When the reaction Si-O + HF → Si-F + H-O of one molecule with one Si-O bond in amorphous SiOₓ with x = 1.5 (modelled as Si44O66) (at one 1.63 Å bond picked as typical, with the attacked Si bonded to 3 O and 1 Si, and the leaving O to 2 Si at an angle of 137° to the bond, at the transition state) is calculated with r2SCAN+rVV10 (remark: the glass is a bond-switching model), the imaginary frequency ν‡ with the rest of the glass network frozen is 85 1/cm, the separation between the Si under attack and the departing O is 1.82 Å, the Si(attacked)–F(molecule) distance is 1.93 Å, the distance between the F of the molecule and the transferred H is 1.52 Å and the distance between the leaving O and the transferred H is 1.02 Å.

When the reaction B-O + H2O → B-OH + H-O of one molecule with one B-O bond in Si$_{30}$B$_8$O$_{72}$ glass (a borosilicate with cation ratio B:Si = 4:15) (one typical site, bond length 1.36 Å, attacked B bound to 3 O, leaving O bound to 1 B and 1 Si with a bond angle of 125°, in the transition state) is calculated with r2SCAN+rVV10 (remark: the glass is a bond-switching model), the imaginary frequency ν‡ with the rest of the glass network frozen is 1073 1/cm, the separation between the B under attack and the departing O is 1.59 Å, the B(attacked)–O(molecule) distance is 1.55 Å, the distance between the O of the molecule and the transferred H is 1.29 Å and the distance between the leaving O and the transferred H is 1.18 Å.

When the reaction Si-CH3 + H2 → Si-H + CH4 of one molecule with one Si-CH3 bond in amorphous porous organosilicate (SiCOH) with a 2:3 molar ratio of methyl groups to silicon (Si$_{27}$C$_{18}$O$_{45}$H$_{54}$ structural model) (transition-state geometry for breaking one typical 1.83 Å bond joining the target Si (neighbors: 3 O, 1 C) to the leaving C (neighbors: 3 H, 1 Si, angles to this bond 110°, 110° and 112°)) is calculated with r2SCAN+rVV10 (remark: the glass is a bond-switching model; other bonds change too), the imaginary frequency ν‡ with the rest of the glass network frozen is 1311 1/cm, the separation between the Si under attack and the departing C is 2.17 Å, the Si–H distance (attacked atom to the molecule's attacking atom) is 1.66 Å, the internuclear distance r between the attacking and transferred H atoms of the molecule is 1.12 Å and the distance between the leaving C and the transferred H is 1.37 Å.

We ran r2SCAN+rVV10 on the reaction Si-O + H2O → Si-OH + H-O of one molecule with one Si-O bond in amorphous SiO2 of low density (at one 1.61 Å bond picked as typical, with the attacked Si bonded to 4 O, and the leaving O to 2 Si at an angle of 146° to the bond, at the transition state) (remark: the glass is a bond-switching model) and found that its imaginary frequency ν‡ with the rest of the glass network frozen is 40 1/cm, its separation between the Si under attack and the departing O is 1.87 Å, its Si(attacked)–O(molecule) distance is 1.78 Å, its distance between the O of the molecule and the transferred H is 1.45 Å and its distance between the leaving O and the transferred H is 1.06 Å.

We ran r2SCAN+rVV10 on the reaction Si-N + NH3 → Si-NH2 + H-N of one molecule with one Si-N bond in hydrogenated amorphous silicon nitride (a-SiN:H, 20 at.% H, Si$_{44}$N$_{62}$H$_{26}$ supercell) (at one 1.79 Å bond picked for a low transition state and for a low product, with the attacked Si bonded to 1 H and 3 N, and the leaving N to 1 H and 2 Si at angles of 109° and 136° to the bond, at the transition state) (remark: the glass is a bond-switching model) and found that its imaginary frequency ν‡ with the rest of the glass network frozen is 1189 1/cm, its separation between the Si under attack and the departing N is 2.09 Å, its Si(attacked)–N(molecule) distance is 1.88 Å, its distance between the N of the molecule and the transferred H is 1.23 Å and its distance between the leaving N and the transferred H is 1.38 Å.

When the reaction Si-N + HF → Si-F + H-N of one molecule with one Si-N bond in Si$_2$N$_2$O in the amorphous state (for one 1.75 Å Si–N linkage taken as typical, its attacked Si having 4 bonds to N and its outgoing N bridging 3 Si at 109° and 121° to the linkage, computed at the transition state) is calculated with r2SCAN+rVV10 (remark: a learned potential made the glass; the attacked bond doesn't fully break), the imaginary frequency ν‡ with the rest of the glass network frozen is 868 1/cm, the separation between the Si under attack and the departing N is 1.85 Å, the Si(attacked)–F(molecule) distance is 2.03 Å, the distance between the F of the molecule and the transferred H is 1.11 Å and the distance between the leaving N and the transferred H is 1.41 Å.

We ran r2SCAN+rVV10 on the reaction Si-CH3 + HBr → Si-Br + CH4 of one molecule with one Si-CH3 bond in hydrogenated amorphous silicon carbonitride (SiCN:H) with 39% H (modelled as Si36N22C28H54) (at one 1.88 Å bond picked for a low transition state, with the attacked Si bonded to 1 N and 3 C, and the leaving C to 3 H and 1 Si at angles of 106°, 112° and 116° to the bond, at the transition state) (remark: the glass is a bond-switching model) and found that its imaginary frequency ν‡ with the rest of the glass network frozen is 478 1/cm, its separation between the Si under attack and the departing C is 2.10 Å, its Si(attacked)–Br(molecule) distance is 3.57 Å, its distance between the Br of the molecule and the transferred H is 1.85 Å and its distance between the leaving C and the transferred H is 1.28 Å.

We ran r2SCAN+rVV10 on the reaction Si-C + H2O → Si-OH + H-C of one molecule with one Si-C bond in hydrogenated a-SiCN containing 21 atom % H (Si$_{46}$N$_{32}$C$_{26}$H$_{28}$ supercell) (at one 2.08 Å bond picked as typical, with the attacked Si bonded to 1 H, 1 N and 2 C, and the leaving C to 1 H and 3 Si at angles of 93°, 120° and 138° to the bond, at the transition state) (remark: the glass is a bond-switching model) and found that its imaginary frequency ν‡ with the rest of the glass network frozen is 173 1/cm, its separation between the Si under attack and the departing C is 3.25 Å, its Si(attacked)–O(molecule) distance is 1.89 Å, its distance between the O of the molecule and the transferred H is 0.99 Å and its distance between the leaving C and the transferred H is 1.99 Å.